Simulation summary

- I in place of one Si atom 1.4 Å below the Si-terminated MnP-type RhSi(011) surface, axes b < a < c: RPBE on rescaled rev-vdW-DF2 geometries (remark: the same calculation in rev-vdW-DF2 missed its lab check on pure metals; metastable, as the impurity lies over 1 eV lower away from the site) E_sub (I from HI(g) − ½H2(g), Si to Si(s)) 3.39 eV
- gaseous GaEtCl, name: chloro(ethyl)gallium: B2GP-PLYP-D3(BJ)//ωB97X-D3(BJ) (remark: not checked against measurements) VIE 7.81 eV, adiabatic IE 6.82 eV, electron affinity (vertical) 1.29 eV, adiabatic electron affinity E_ea 1.81 eV, anion vertical detachment energy 2.15 eV